When NaZnSb (P4/nmm) is calculated with GGA-PBEsol, the energy of formation is -0.28 eV/atom. When the (010) surface of NaHS (P21/m) (9.0 Å film) is calculated with r²SCAN, the ionization energy is 5.67 eV. We ran GGA-PBE on a neutral vacant Pd site in IrPdGe (P4/nmm) (vs. pure elements, 24 atoms/cell) and found that its defect formation energy is 0.96 eV. We ran GGA-PBEsol on a neutral N interstitial in Sc3InN4 (Cmmm) (supercell size: 32 atoms) and found that its largest shift of a host atom is 0.364 Å. We ran GGA-PBE on CsLiCl2 (P4/nmm) and found that its density is 2.983 g/cm³, its mean distance to the nearest neighbour is 2.708 Å, its lattice constant a is 4.939 Å, its lattice constant c is 9.621 Å and its mean distance from Cl to its nearest neighbour is 2.480 Å. We ran WC on the C3Si5 (11-20) surface (R3m) (4.8 Å thick) (remark: doubtful: it includes the strain energy of another functional's geometry) and found that its surface energy is 1.68 J/m2. We ran GGA-PBE on AlAg (P4/mmm) and found that its density of states within about 0.4 eV of the Fermi level is 0.360 states/eV per atom and its energy of mixing from Ag and Al in the Fm-3m structure is -6.446 meV/atom. When Ge3Si5 (R3m) is calculated with HSE06@PBE, the calculated widest gap near the Fermi level is 1.137 eV and the calculated gap between filled and empty levels is 1.137 eV. We ran HSE06@PBE on the InAlPAs (11-20) surface (R3m) (8.2 Å thick) and found that its calculated smallest direct gap is 2.068 eV. We ran GGA-PBE on the HfZrO4 (100) surface (Pmmn) (7.2 Å thick) and found that its mean distance to the nearest neighbour is 2.022 Å, its distance between the film's outermost nuclei is 5.720 Å and its shortest distance between two atoms is 2.001 Å. We ran GGA-PBEsol on a neutral vacant Si site (site 2 of 2) in HfSnGe2Si2N8 (P1) (vs. pure elements, 28 atoms/cell) and found that its defect formation energy is 9.33 eV. We ran LDA on the chalcopyrite AgGaSe2 (110) surface (4.2 Å thick) and found that its calculated band gap is 2.15 eV. In experiments on bulk AgGaSe2 (I-42d), the band gap is 1.83 eV. When In3AsSb2 (Imm2) is calculated with MACE-MPA-0 (machine-learned potential), the energy of formation is -0.15 eV/atom. We ran PBE+D3 on the Ag3Br2I (110) surface (I4/mmm) (5.8 Å thick) (remark: doubtful: it includes the strain energy of another functional's geometry) and found that its surface energy is 0.28 J/m2. We ran PET-MAD-S 1.6 (machine-learned potential) on the Ga3AsSb2 (11-20) surface (P3m1) (8.5 Å thick) and found that its surface energy is 0.55 J/m2. We ran GGA-PBEsol on a neutral Sc vacancy in ScCo6InN2 (P4/mmm) (40-atom cell) and found that its mean outward shift of the defect site's first shell of neighbours is -0.001 Å and its largest shift of a host atom is 0.026 Å. We ran GGA-PBEsol on a neutral vacant Nb site in cubic Nb3Sn (supercell size: 32 atoms) and found that its density of states within about 0.4 eV of the Fermi level is 1.057 states/eV per atom. We ran revPBE on VCr2Ta3C6 (P3) and found that its volume is 10.9 Å³/atom. We ran B3LYP on Y6ScGaN8 (C2/m) and found that its calculated widest gap near the Fermi level is 1.823 eV and its calculated gap between filled and empty levels is 1.823 eV. When substitutional S on the Br site in Cd2Cl3Br (P3m1) (substitution level 1/4) is calculated with MACE-MPA-0 (machine-learned potential) (remark: doubtful: it includes the strain energy of another functional's geometry), the substitution energy is 1.91 eV. When substitutional Cl on the S site (site 3 of 3) in TiS3 (P21/m) (16.7% Cl-doped, under +0.75% (001) epitaxial strain) is calculated with r²SCAN, the calculated gap between filled and empty levels is 0.000 eV. We ran PET-OMat-S (machine-learned potential) on a neutral vacant Mn site in Rb2MnTe2 (C2/c) (vs. pure elements, 30 atoms/cell) and found that its defect formation energy is 1.00 eV. When the Ga2AlAsSb2 (010) surface (Imm2) (8.5 Å thick) is calculated with HSE, the calculated band gap is 1.30 eV. We ran revPBE+D3(BJ) on a neutral Sn vacancy in Na2HgSn (F-43m) (32-atom cell, from the pure elements) (remark: doubtful: it includes the strain energy of another functional's geometry) and found that its defect formation energy is 1.00 eV.